At the derived from the study of a defect (r²SCAN, against HSE06's band edges), and from the study of self-trapping (r²SCAN, with the carrier's self-interaction removed) level, a H_i center in BaO6Sb2 in P-31m, trigonal shows a cost of replacing a hole by a proton of -1.34 eV.